Simulation summary

Formula	Space group	System	Functional	Remark	Result
SrSc2HfO6	Imm2	at 16 GPa	B3LYP	-	calculated smallest direct gap 6.048 eV
RbTe2Se6	R-3m	at 3 GPa	PET-MAD-S 1.6 (machine-learned potential)	-	volume 32 Å³/atom
SrHf7	Pmm2	+1.5% biaxial strain in the (001) plane	SevenNet-0 (machine-learned potential)	doubtful: it relaxed to a cell whose proportions differ from the given one's by over 8%	volume 25 Å³/atom
Mg3HgO4	Cmmm	-	MACE-MPA-0 (machine-learned potential)	-	bulk modulus 134 GPa